## bare Cu2O(111), surface Cu atom (bonded to 2 O, and to Si of the adsorbate; 0.3 Å below the adsorbate-free surface's top heavy atom) beside reacted Si2H6 (split into SiH3 (on Cu and O) and SiH3 (on Cu)), coverage 0.81 per nm²
r²SCAN+rVV10 results
remark: another termination may be more stable; the surface is metastable, as it has a lower form; includes a rearrangement of the slab; other products may be lower
shortest Cu-O bond distance: 1.94 Å
largest bonded Cu–O distance: 2.05 Å
d(Cu–Si_ads): 2.40 Å

## the aqueous cleavage of the Hf-O bond of HfF3-OSi(OH)3 (a cluster model of a silicate of Hf) by H3PO4, 3 further explicit waters, etchant at 1 mol/L, an alternative to the lowest path found, a path on which the metal first binds the new group
LC-ωPBE-D3(BJ)/SMD//B3LYP-D4 results
remark: this method missed its lab check; the metal has fewer neighbors than in many solids, so may react far more easily than its film; the metal may hold too few waters; ωB97M-V's barriers on metals are below measured ones; forms with a further bridge, which can be much lower, were left out
Gibbs free energy barrier at 25 °C (largest rise from the reactants or any preceding minimum): 42.0 kJ/mol

## As-substituted ZnSe (F-43m, 3.12% As occupancy on the Se site, 6.9×10²⁰ cm⁻³), periodic neutral impurities, r2SCAN lattice of the undoped host, spin-orbit coupling neglected
TASK on r²SCAN geometries results
remark: not checked against measurements
unfolded spectral weight at the Fermi wave vector kF: 61 %
fraction of the band's weight on arsenic at the Fermi surface: 17 %
wavefunction weight of the undoped band on the replaced atom at kF: 2.4 %

## substrate-free SnO2 film (tetragonal rutile, P42/mnm) with (110) orientation and 6 layers of cations, 2×1 cell, bare, 2 Ga_Sn + 1 V_O per 43 Å² cell, dopants in the second cation layer
PBEsol on r²SCAN+rVV10 geometries results
remark: not checked against measurements
solution energy (taking up β-Ga2O3 and giving off rutile SnO2): 0.819 eV per Ga
change in vacuum-level offset upon doping (face nearer the dopants minus far face): 0.01 eV

## amorphous mixed oxide of indium, gallium and zinc in the atomic proportions 1:3:6, Zn atom (bonded to 5 O; 2.70 Å from the defect) at interstitial H (charge -1; as a hydroxyl; nearest metals Zn at 2.6 Å, Zn at 2.6 Å, Zn at 2.6 Å, Ga at 2.7 Å and Zn at 2.7 Å)
LAK on r²SCAN geometries results
remark: such values missed their lab check; a learned potential made the glass; metals trap two of the electrons, and in HSE06 such forms are almost never as stable as charge +1; includes a lasting rearrangement of the glass
⁶⁷Zn quadrupole coupling C_Q (eQV_zz/h): -14.5 MHz

## Mg diffusion in bulk fcc Rh
RPBE results
remark: the same calculation in r2SCAN missed its lab check
activation energy for migration of the Mg–vacancy pair on Rh sites: 1.68 eV

## Si2H6* dissociation into SiH3SiH2* and H* on the Si-terminated (112) surface of tetragonal MoSi2 with 4.8 preadsorbed Cl atoms per nm², A = 1.24 nm²
rev-vdW-DF2 results
remark: this method missed its lab check on clean surfaces' barriers; the surface itself rearranges; the layer rearranges into a higher form than its reference, and a lower one may exist; only an estimate, as no saddle converged
energy barrier for the surface reaction from the adsorbed initial state: 0.34 eV
Ea,rev (from separately adsorbed products): 0.71 eV
TS energy shift, covered minus clean surface, gas-referenced: -0.02 eV

## In on Hf's site near the interface of amorphous HfO2 on amorphous InGa3Zn2O8, 0.6 Å into the amorphous HfO2 from interface 2, at a site bonded to 6 O
r2SCAN meta-GGA results
remark: one site in one model; a metastable level in HSE06; includes a wider rearrangement of the stack; involves a charge at which the stack's own anions bond to each other; not converged with the cell's size; the same calculation in HSE06 missed its lab check
trap energy ET − EV for the +1/0 transition, with respect to the a-InGa3Zn2O8 valence band: 1.01 eV